First-principles data

## c-In2O3, substitutional Mo impurity at the In site (MoIn), charge +1, spin 1, on the In site with 6 O at a mean 2.19 Å, about C2 symmetry, nucleus: In with 6 O at 2.11 to 2.24 Å, 3.85 Å from the atom with the most spin, mean of 2 alike
HSE06 results
remark: rough, as it's sensitive to the k-mesh; the isotropic part lacks core polarization
¹¹⁵In isotropic hyperfine constant: 10.5 MHz
¹¹⁵In dipolar hyperfine coupling T (A∥ = A_iso + 2T): 0.39 MHz

## wurtzite GaN, complex formed by a substitutional Cd impurity at the Ga site and a substitutional In impurity at the Ga site (CdGa–InGa), charge +1, spin 1, about C1 symmetry, nucleus: In with 4 N at 2.10 to 2.12 Å, part of the defect, 5.15 Å from the atom with the most spin
DD-PBE0 on HSE06 geometries results
remark: the isotropic part lacks core polarization
¹¹⁵In isotropic hyperfine constant: -75.8 MHz
¹¹⁵In dipolar hyperfine coupling T (A∥ = A_iso + 2T): 2.51 MHz

## monoclinic ZrO2 [P2_1/c], substitutional In impurity at the Zr site (InZr), charge 0, spin 1/2, about C1 symmetry, nucleus: In with 6 O at 2.10 to 2.36 Å, part of the defect, 2.5 Å from the atom with the most spin
HSE06 results
remark: a lower, rearranged state exists; the isotropic part lacks core polarization
¹¹⁵In isotropic hyperfine constant: -128 MHz
¹¹⁵In dipolar hyperfine coupling T (A∥ = A_iso + 2T): 2.53 MHz

## zinc-blende InP, complex formed by a substitutional C impurity at the P site and a substitutional C impurity at the P site (CP–CP), charge +1, spin 1/2, about Cs symmetry, nucleus: In with 3 P at 2.55 to 2.60 Å, with the most spin, mean of 2 alike
r²SCAN on HSE06 geometries results
remark: this charge is never the stable one; the isotropic part lacks core polarization; in a test radical the isotropic part was over 25% off the all-electron value
¹¹⁵In isotropic hyperfine constant: 974 MHz
¹¹⁵In dipolar hyperfine coupling T (A∥ = A_iso + 2T): 50.9 MHz